When a platinum dopant on an aluminum site in monoclinic Al₇BN₈ in Cm, #8 (ordered alloy, Wyckoff position 4b, coordinated by 4 N at an average distance of 1.90 Å) is calculated with r2SCAN, the nearest-neighbour Pt–N distance, charge state -1 is 2.08 Å, the platinum displacement from the lattice site in the -1 charge state is 0.68 Å, the nearest-neighbour Pt–N distance, charge state -2 is 2.09 Å, the platinum displacement from the lattice site in the -2 charge state is 0.59 Å, the nearest-neighbour Pt–N distance, charge state -3 is 2.09 Å and the platinum displacement from the lattice site in the -3 charge state is 0.67 Å.